DFT results

the reaction Al(CH3)3* → Al(CH3)2* + CH3* on Al/Ni-terminated NiAl(110) precovered with 3.2 CH2CHCH2 per nm², 0.94 nm² cell / optB88-vdW//rev-vdW-DF2 (remark: this method puts whole depositions too far uphill) / ΔEr (each adsorbed species calculated separately) -0.16 eV
*CH3O → *CH3 + *O on Mo5Si3(110) (Si-terminated) / rev-vdW-DF2 (remark: not checked against measurements) / ΔEr (each adsorbed species calculated separately) -0.98 eV
reaction tmeda* → CH3N(CH3)CH2CH2* + N(CH3)2* on Al-terminated Ni2Al3(10-11), tmeda: tetramethylethylenediamine / r²SCAN+rVV10//rev-vdW-DF2 (remark: not checked against measurements) / ΔEr (each adsorbed species calculated separately) -2.07 eV
Si(100)-(2×1), with one Cl on each dimer atom, etch step (*Ge)(*Si)SiCl2 + Cl(g) → (*Ge)SiCl3 + *Si• (Cl• breaking the Si-Si back bond; once the site has reacted with 1 Cl2; Ge in place of one of the site's Si neighbours), 1.18 nm² cell / r²SCAN+rVV10 (remark: not checked against measurements; includes the strain of a crowded layer; other bonds change too; without the halogen atom's spin-orbit coupling) / relative energy of the product (separated reactants = 0) -2.05 eV
hydroxylated bixbyite-type In2O3(111), 3.4 bridging OH/nm², etch step HBr(g) → Br (held as an anion, near the surface but with no covalent bond to it) + H (on 1 O) (HBr splitting its H-Br bond, starting over In and O), 1.78 nm² supercell / HSE06-D3(BJ)//r²SCAN+rVV10 (remark: not checked against measurements) / relative energy of the product (separated reactants = 0) -1.99 eV / energy of the same dissociation relative to the separated reactants, product in its lowest-energy structure found even if bonded otherwise than in the equation -2.27 eV
Al(CH3)I* → AlI* + CH3* on D0₂₃ ZrAl3(110) (Al-terminated) / rev-vdW-DF2 (remark: this method puts whole depositions too far uphill) / ΔEr (each adsorbed species calculated separately) 0.37 eV
β-Si3N4(0001) at surface densities of 6.0 Cl nm⁻² and 6.0 NH nm⁻², etch step (*N)2SiCl2 + HCl(g) → (*N)SiCl3 + *NH (HCl breaking the Si-N back bond; once the site has reacted with 1 HCl; the site also has a dative bond to *NH2), 1.50 nm² supercell / rev-vdW-DF2//r²SCAN+rVV10 (remark: not checked against measurements; includes the relief of any strain from the step before; other bonds change too) / relative energy of the product (separated reactants = 0) -1.28 eV
dissociation of adsorbed Si3H8 into SiH3SiH2SiH2* and H* on Si-terminated WSi2(112) (tetragonal phase) bearing 4.0 N(CH3)2 per nm², 1.24 nm² surface supercell / RPBE//rev-vdW-DF2 (remark: not checked against measurements) / ΔEr (each adsorbed species calculated separately) 0.02 eV
dissociation of adsorbed N2O into NO* and N* on Ru(0001) bearing 1.3 hexafluoroacetylacetonate per nm², 1.59 nm² cell, hfac: hexafluoroacetylacetonate / rev-vdW-DF2 (remark: not checked against measurements) / ΔEr (each adsorbed species calculated separately) -2.32 eV
the reaction C2H2* → 2 CH* on Al/Co-terminated CoAl(110) precovered with 7.7 Al(CH3) per nm², 0.91 nm² cell / optB88-vdW//rev-vdW-DF2 (remark: not checked against measurements) / ΔEr (each adsorbed species calculated separately) 0.49 eV
decomposition of adsorbed CCF to adsorbed CF and adsorbed atomic carbon on the Ir(100) surface / RPBE//rev-vdW-DF2 (remark: not checked against measurements) / ΔEr (each adsorbed species calculated separately) -0.77 eV
CNH2* → CNH* + H* on Si/Ti-terminated Ti5Si3(0001) / r²SCAN+rVV10//rev-vdW-DF2 (remark: not checked against measurements; run without spin, with rev-vdW-DF2's change with spin added; the program warned about an electronic state; an adsorbed atom has sunk below the surface) / ΔEr (each adsorbed species calculated separately) -1.76 eV
β-ZrF4(100) with one additional formula unit of ZrF4, ligand transfer F* + SiCl4 → Cl* + SiFCl3, which hands Cl to the added Zr atom (originally bonded to 6 F; already with 2 Cl in place of as many F), surface unit cell of 1.54 nm² / r²SCAN+rVV10 (remark: not checked against measurements; the product has a lower form) / net reaction energy including product desorption, relative to the separated reactants 0.42 eV / desorption energy of the product molecule 0.58 eV
clean InP(110) surface, etch step *InF + F2(g) → *InF-F + F (on 1 P), where F is shared with In (F2 splitting its F-F bond; once the site has reacted with 1 F2), surface unit cell of 1.47 nm² / ωB97M-V//r²SCAN+rVV10 (remark: not checked against measurements) / energy of reaction, separated reactants to product -5.95 eV
non-crystalline Na2Si2O5, reaction Si-O + HF → Si-F + H-O of one molecule with one Si-O bond, at one 1.58 Å bond picked for a low product, with the attacked Si bonded to 4 O, and the leaving O to 1 Si and 3 Na at angles of 98°, 104° and 114° to the bond / r²SCAN on r²SCAN+rVV10 geometries (remark: the same calculation in r2SCAN+rVV10 missed its lab check on reaction energies; a learned potential made the glass; other bonds change too; the search is unsure in glasses with a metal; the molecule splits at another bond first; the attacked bond doesn't fully break) / E(product) − E(empty glass) − E(free molecule) -1.31 eV
the reaction HI* → H* + I* on Al/Cu-terminated η2-CuAl(001) (axes b < c < a) / rev-vdW-DF2 (remark: not checked against measurements) / ΔEr (each adsorbed species calculated separately) -1.73 eV